First-principles data

Task: estimate the DFT-PBEsol result for rhombohedral TiNb$_{2}$Ru$_{4}$Al in R$\bar{3}$m (+2% biaxial strain in the (0001) plane).
Answer: density of states N(E) averaged over approximately E$_{F}$ ± 0.2 eV 0.486 states/eV per atom, strain energy 14.29 meV/atom and average of the two in-plane principal stresses (tension taken as positive) 7.547 GPa

Q: What does vdW-DF-cx give for tetragonal Ta$_{7}$Si in I4/mmm?
A: The density of states N(E) averaged over approximately E$_{F}$ ± 0.2 eV is 1.030 states/eV per atom.

Task: estimate the MS-PBEl result for hexagonal ZrNi$_{2}$Ge in P6$_{3}$/mmc (+1.6% biaxial strain in the (0001) plane).
Answer: density of states N(E) averaged over approximately E$_{F}$ ± 0.2 eV 0.651 states/eV per atom

Q: What does DFT-HSE06 give for IrAl8 in I4/mmm (-0.75% biaxial strain in the (110) plane)?
A: The density of states N(E) averaged over approximately E$_{F}$ ± 0.2 eV is 0.376 states/eV per atom, the strain energy is 1.035 meV/atom and the average of the two in-plane principal stresses (tension taken as positive) is -1.625 GPa.

Task: estimate the DFT-r2SCAN result for cubic MnPt$_{2}$Li in Fm$\bar{3}$m (remark: not the ground state).
Answer: density of states N(E) averaged over approximately E$_{F}$ ± 0.2 eV 0.263 states/eV per atom, mean carrier speed at the Fermi energy 8.178 10⁵ m/s, spin polarisation in the vicinity of the Fermi level 5.33 % and largest atomic spin magnetic moment 3.888 μ_B

Task: estimate the DFT-PBEsol result for rhombohedral tin monocarbide (SnC) in R$\bar{3}$m (on the lattice of GeC).
Answer: density of states N(E) averaged over approximately E$_{F}$ ± 0.2 eV 0.134 states/eV per atom

Task: estimate the WC result for orthorhombic CoPt$_{2}$Ni$_{3}$ in Pmmm (at 4 GPa).
Answer: density of states N(E) averaged over approximately E$_{F}$ ± 0.2 eV 1.288 states/eV per atom, spin polarisation in the vicinity of the Fermi level -62.80 % and largest atomic spin magnetic moment 1.918 μ_B

Task: estimate the DFT-HSE06 result for monoclinic Zr$_{4}$CoNiGe$_{2}$Si$_{2}$ in Cm.
Answer: density of states N(E) averaged over approximately E$_{F}$ ± 0.2 eV 0.396 states/eV per atom